DFT results

Formula & Space group & System & Theory & Remark & Result \\
\hline
β-trisilicon tetranitride & - & Si monovacancy adjacent to H at an interstitial site (V$_{Si}$–H$_{i}$), charge -3, atom: N with 1 H at 1.03 Å and 2 Si at 1.68 Å, 1.0 Å from the defect & r2SCAN & - & QTAIM atomic charge of N in the ground state -2.08 e; N Bader charge variation ΔQ with respect to the perfect lattice 0.23 e \\
low-cristobalite SiO$_2$ (101) facet terminated by single silanols at 4.9/nm² & - & N atom (in C16H36MgN4; bonded to 2 C and Mg; one of 2 alike) of reacted bis(N,N'-diisopropylacetamidinato)magnesium (turned into C16H36MgN4 (with H2 from the slab, on O)), coverage = 0.61/nm2 & r²SCAN on r²SCAN+rVV10 geometries & other products may be lower & atoms-in-molecules (AIM) charge on N in the ground state -1.39 e; Bader charge of N with the core hole (hole charge included) -1.24 e; extra electrons in the adsorbate's Bader volumes with the core hole relative to the ground state (overestimate of charge transfer) 0.08; peak-to-peak variation of the initial-state nitrogen 1s shift among like atoms 0.19 eV \\
wurtzite aluminium nitride & #186 & Ge replacing Al adjacent to a N interstitial (Ge$_{Al}$–N$_{i}$), charge -2, atom: N with 1 Ge at 1.76 Å and 4 Al at 2.03 to 2.09 Å, part of the defect & r2SCAN & - & QTAIM atomic charge of N in the ground state -2.05 e; N Bader charge variation ΔQ with respect to the perfect lattice 0.36 e \\